Computed values

In5AlP6 [No. 115] ([001] axis strained uniaxially by +2.4%) was studied in PBE, where its effective mass of electrons equals 0.06 m_e.
Si3C2Ge [No. 44] ([100] axis strained uniaxially by +1.6%) was studied in PBEsol, where its unit-cell edge length a equals 3.256 Å, its length of lattice vector b equals 10.11 Å, its unit-cell parameter c equals 4.799 Å, its density equals 3.805 g/cm³, its avg. NN distance rNN equals 1.985 Å and its shortest C–neighbor distance in the first coordination shell equals 1.914 Å.
Within r²SCAN, w-boron nitride ([0001] axis strained uniaxially by +1%) is found to have a static εr of 6.9. In experiments on unstrained BN (phase not stated), the static permittivity is 7.1 (298 K, from infrared measurement).
Within SevenNet-0 (machine-learned potential), LuTaN2F2 [No. 115] is found to have a minimum optical phonon frequency ω_min at the Γ point (imaginary modes negative) of -101.6 cm-1.
SnHfSi2O8 [No. 44] ((001) biaxial strain, ε = +0.8%) was studied in PBEsol, where its calculated energy band gap equals 2.81 eV.
PtPdSi [No. 216] ((001) plane strained biaxially by +3%, remaining dimensions unchanged) was studied in PBE (remark: doubtful), where its E(ε) − E(0) equals 29.84 meV atom⁻¹.
SrCaTi2O6 [No. 99] ((001) biaxial strain, ε = +1.2%) was studied in LDA, where its calculated energy band gap equals 1.73 eV.
Within PBE, Mg2Ir5NiB2 [P4/mbm] is found to have a largest atomic spin magnetic moment of 0.350 Bohr magnetons.